Calculated properties

formula  space group  functional  calculated energy band gap [eV]
monoclinic Al₂₄Ga₇YN₃₂  Cm, No. 8  r2SCANh  4.85
orthorhombic GaZr₂Si  Amm2, No. 38  r2SCAN meta-GGA  0.00
orthorhombic rubidium stannate  Cmcm, No. 63  HSE06+D3  4.14
Sc2OsCd  Fm-3m  r2SCAN meta-GGA  0.00
monoclinic In₇SbSe₂₀  Cm, No. 8  G0W0 with spin-orbit coupling  1.47
tetragonal AlHg₂CuTe₄  I4̄2m, No. 121  HSE06 hybrid DFT  0.93
tetragonal GaMg₂AgTe₄  I4̄2m, No. 121  HSEsol  2.13
triclinic Ba₈Sr₇ZrO₃₂  P1, No. 1  HSE06 hybrid DFT  2.68